Computed values

r²SCAN gives an H atom (neighbours Zn at 1.74 Å (which has 4 O), In at 2.12 Å (4 O); nearest O at 2.25 and 2.40 Å; H at 2.13 Å) with the most spin in its sphere at an O vacancy holding two H (charge +1; as two H on metals; the missing O was bonded to 2 In, 1 Ga and 1 Zn; nearest metals In at 2.1 Å, Zn at 2.2 Å, Ga at 2.3 Å, In at 2.7 Å and Zn at 3.1 Å) in non-crystalline InGaZnO$_4$ (remark: a learned potential made the glass; the structure isn't a minimum in HSE06; this form is never the stable one in HSE06) a s-orbital spin population in the atom's PAW sphere of 0.222 electrons.